Calculations on Zn6HgS6Se (R3m) with Stillinger-Weber (force field) yield a bulk modulus of 81 GPa.